Computed values

Task: estimate the r²SCAN+SOC result for a neutral Zr vacancy (site 2 of 2) in monoclinic zirconium tantalum carbide Zr₃Ta₂C₅ (space group C2/m) (supercell of 30 atoms).
Answer: density of states within about 0.4 eV of the Fermi energy 0.181 states/eV per atom

Task: estimate the PET-OMat-S (machine-learned potential) result for monoclinic ordered AlAs₀.₅P₀.₂₅Sb₀.₂₅ (space group Cm).
Answer: Voigt–Reuss–Hill shear modulus 37.01 GPa, Hill-averaged Young's modulus 93.16 GPa, highest Gamma-point phonon wavenumber of the calculated cell 402.3 cm^-1 and mixing energy relative to Al₄As₃Sb and Al₄P₃Sb in the Cm structure 5.716 meV per atom

Task: estimate the DFT-LDA result for the (001) surface of orthorhombic NiGe (space group Pnma) (8.6 Å thick layer).
Answer: density of states within about 0.2 eV of the Fermi energy 0.489 states/eV per atom

Task: estimate the DFT-LDA result for orthorhombic In₃PAs₂ (space group Imm2) (remark: without LO-TO splitting).
Answer: highest phonon wavenumber at q = 0 (without LO–TO splitting) 315 cm^-1